Simulation summary

compound; space group; system; theory; remark; result
B2 BeCu; -; (001) top surface, current in that plane and perpendicular to [100], single crystal with fully diffuse surfaces; r2SCAN + a Boltzmann size-effect model; "not checked against measurements; its bulk resistivity comes from a calculation that missed its lab check"; "resistivity at 295 K for a film thickness of 5 nm 8.89 μΩ cm; resistivity at 295 K for a film thickness of 10 nm 6.54 μΩ cm; resistivity at 295 K for a film thickness of 20 nm 5.22 μΩ cm"
InCu₄Mg; F4̄3m, No. 216; averaged over orientations, single crystal with fully diffuse surfaces; r2SCAN + a Boltzmann size-effect model; "not checked against measurements; its bulk resistivity comes from a calculation that missed its lab check"; "resistivity at 295 K for a film thickness of 5 nm 17.4 μΩ cm; resistivity at 295 K for a film thickness of 10 nm 13.2 μΩ cm; resistivity at 295 K for a film thickness of 20 nm 10.9 μΩ cm; resistivity at 295 K for a film thickness of 50 nm 9.61 μΩ cm"
V; Im-3m; averaged over orientations, single crystal with fully diffuse surfaces; RPBE + a Boltzmann size-effect model; the mean free path is too short for Boltzmann transport to be reliable; "resistivity at 295 K for a film thickness of 5 nm 29.0 μΩ cm; resistivity at 295 K for a film thickness of 10 nm 27.3 μΩ cm; resistivity at 295 K for a film thickness of 20 nm 26.4 μΩ cm; resistivity at 295 K for a film thickness of 50 nm 26.0 μΩ cm"
AlB2-type ScB₂; P6/mmm, No. 191; (10-10) top surface, current in that plane and perpendicular to [-12-10], single crystal with fully diffuse surfaces; r2SCAN + a Boltzmann size-effect model; "not checked against measurements; its bulk resistivity comes from a calculation that missed its lab check"; "resistivity at 295 K for a film thickness of 5 nm 18.4 μΩ cm; resistivity at 295 K for a film thickness of 10 nm 14.0 μΩ cm; resistivity at 295 K for a film thickness of 20 nm 11.5 μΩ cm"
CrB-type NbB; Cmcm, No. 63; (100) top surface, current along [001], single crystal with fully diffuse surfaces; r2SCAN + a Boltzmann size-effect model; "not checked against measurements; its bulk resistivity comes from a calculation that missed its lab check"; "resistivity at 295 K for a film thickness of 5 nm 20.4 μΩ cm; resistivity at 295 K for a film thickness of 10 nm 14.6 μΩ cm; resistivity at 295 K for a film thickness of 20 nm 11.4 μΩ cm"
CuAuSn; I4/mmm; averaged over orientations, single crystal with fully diffuse surfaces; RPBE + a Boltzmann size-effect model; "not checked against measurements; its bulk resistivity comes from a calculation that missed its lab check"; "resistivity at 295 K for a film thickness of 5 nm 25.0 μΩ cm; resistivity at 295 K for a film thickness of 10 nm 19.5 μΩ cm; resistivity at 295 K for a film thickness of 20 nm 16.6 μΩ cm; resistivity at 295 K for a film thickness of 50 nm 14.9 μΩ cm"
In₂RuLi; Fm3̄m, No. 225; (001) top surface, current in that plane and perpendicular to [110], single crystal with fully diffuse surfaces; r2SCAN + a Boltzmann size-effect model; "not checked against measurements; its bulk resistivity comes from a calculation that missed its lab check"; "resistivity at 295 K for a film thickness of 5 nm 22.2 μΩ cm; resistivity at 295 K for a film thickness of 10 nm 16.9 μΩ cm; resistivity at 295 K for a film thickness of 20 nm 14.0 μΩ cm"
ScNi2Si2; I4/mmm; (110) top surface, current along [1-10], single crystal with fully diffuse surfaces; r2SCAN + a Boltzmann size-effect model; "not checked against measurements; its bulk resistivity comes from a calculation that missed its lab check"; "resistivity at 295 K for a film thickness of 5 nm 29.6 μΩ cm; resistivity at 295 K for a film thickness of 10 nm 25.2 μΩ cm; resistivity at 295 K for a film thickness of 20 nm 22.9 μΩ cm"